Simulation summary

r2SCAN predicts that Fe2CoMn3 (P2/m) (remark: not the ground state; doubtful) has a mean distance from the Mn site to its 12 nearest neighbours of 2.430 Å.

PBEsol predicts that FeMn3Pd3 (Cm) (remark: not the ground state) has a mean distance from the Mn site to its 12 nearest neighbours of 2.713 Å.

r2SCAN gives MnAu5 (C2/m) a mean distance from the Mn site to its 12 nearest neighbours of 2.882 Å.